HSE06 predicts that H4 I2 Ni1 O2 (Pmna) (at 2.5 GPa) has a largest on-site spin moment of 1.586 μ_B and a median optical transition energy of 8.825 eV.
PBEsol+DMFT predicts that O4 Ti1 V1 (Pmc21) (on the lattice of NbVO4) has a long-time d-shell moment in the paramagnet (maximum over sites) of 0.962 μ_B and a maximum instantaneous local moment of a d shell of 1.565 μ_B.
r2SCAN gives Cu2 O5 Pb3 (Immm) an atomic volume of 14.6 Å³/atom.
r2SCAN gives Fe1 Ge1 Mn1 (Pmmn) (+1.6% biaxial strain in the (001) plane) a net magnetic moment μ of 1.88 μ_B/atom.